r2SCAN on r2SCAN+rVV10 geometries gives one He atom in amorphous phase of SiO₂ (at one cell's limiting aperture, a ring window of 7 Si and 7 O atoms, centered 2.29 Å from the closest atom of the undeformed glass, nearest contact He–O 2.38 Å) (remark: not checked against measurements; a learned potential made the glass) an activation energy of permeability (peak of the lowest-barrier path across the glass, gas-phase reference) of 0.23 eV and a diffusion barrier (highest point on the lowest-barrier path through the glass, relative to the lowest-energy site) of 0.23 eV.